[r2SCAN+rVV10] amorphous SiO2 with 4.1 OH per nm², reaction O-H* + Ru(C6H6)(chd) → O-Ru(C6H6)(chd·H)* (Ru(C6H6)(chd) = (benzene)(1,3-cyclohexadiene)ruthenium) at a full inhibitor layer of bis(dimethylamino)dimethylsilane (bound by SiMe2(NMe2)2 + H* → SiC4H12N* + C2H7N; 2.1 per nm²), 1.45 nm² cell (remark: one patch of a glass that a learned potential made; the slab has a lower form): Bader charge of the reacting O atom at the transition state = -1.56 e, Bader charge of the reacting H atom at the transition state = 0.22 e, Bader charge of the reacting Ru atom at the transition state = 0.81 e, Bader charge of the reacting C atom at the transition state = -0.13 e